DFT results

At the DFT-HSE06 level, interstitial H in amorphous In-Ti-O with an In/Ti atomic ratio of 5/1 (average over 3 sites with 2 In and 1 Ti in the first cation shell of the hydroxyl O) (remark: a learned potential made the glass; not checked against measurements) shows a lowest one-hop O–O proton transfer barrier, q = +1 of 0.76 eV.